N2 on CO-precovered Ir(111) (7.8 CO/nm²), 1.03 nm² cell; optB88-vdW//rev-vdW-DF2 (remark: the same calculation in rev-vdW-DF2 missed its lab check on clean surfaces); adsorbate binding energy (negative = attractive) -0.19 eV; adsorption energy difference from the bare surface (positive if weaker) 0.41 eV